Computed values

DFT-r2SCAN run on ordered In₀.₅Al₀.₅N (Pna2₁) finished: magnetic moment = 0.0 Bohr magnetons per atom
DFT-r2SCAN run on Cs₂LiGaF₆ (P3̄m1) finished: magnetic moment = 0.0 Bohr magnetons per atom
DFT-r2SCAN run on BaTaO₃ (Pm3̄m) finished: magnetic moment = 0.0 Bohr magnetons per atom
DFT-r2SCAN run on Sc2Mg2Co (I4/mmm) finished: magnetic moment = 0.0 Bohr magnetons per atom
DFT-r2SCAN run on Dy7AlS5 (Cmcm) (remark: 4f moments left out) finished: magnetic moment = 0.0 Bohr magnetons per atom
r2SCAN+rVV10 run on BaSe₂S (P2₁) finished: magnetic moment = 0.0 Bohr magnetons per atom
DFT-r2SCAN run on Mn₃Co₂ (P4₁32) finished: magnetic moment = 2.1 Bohr magnetons per atom
r2SCAN+rVV10 run on AgMg₂GaTe₄ (I4̄) finished: magnetic moment = 0.0 Bohr magnetons per atom
r2SCAN+rVV10 run on RhIr₅ (P4/mmm) finished: magnetic moment = 0.0 Bohr magnetons per atom
r2SCAN+U run on BaMn₂O₄ (P2₁/m) finished: magnetic moment = 0.0 Bohr magnetons per atom
DFT-PBEsol run on BaCr2As2 (I4/mmm) finished: magnetic moment = 0.0 Bohr magnetons per atom
r2SCAN+rVV10 run on GaAlTe₃ (Cc) finished: magnetic moment = 0.0 Bohr magnetons per atom
DFT-r2SCAN run on BaGe₂P₂ (P4₂mc) finished: magnetic moment = 0.0 Bohr magnetons per atom
DFT-r2SCAN run on Mg₂FeH₆ (magnesium iron hydride) (Fm3̄m) finished: magnetic moment = 0.0 Bohr magnetons per atom
r2SCAN+U run on TlFeF₆ (R3̄) finished: magnetic moment = 0.0 Bohr magnetons per atom
r2SCAN+rVV10 run on GeTe (germanium telluride) (Pnma) finished: magnetic moment = 0.0 Bohr magnetons per atom